Si dangling bond (backed by three C) with added S near the interface of nitrided SiO2 on the polar faces of 4H-SiC, 0.7 Å into the 4H-SiC from interface 1, the Si face, (0001), of 4H-SiC against nitrided SiO2; DFT (r2SCAN) (remark: one site in one model; the site was built around H, so may be tight; a lower structure may be missing; its depth differs with its charge; not checked against measurements); passivation reaction energy (negative if exothermic) exchanging atoms with orthorhombic S8 (Fermi level at mid-gap of 4H-SiC) -0.58 eV; passivation reaction energy (negative if exothermic) from H2S, releasing H2 (Fermi level at mid-gap of 4H-SiC) -0.29 eV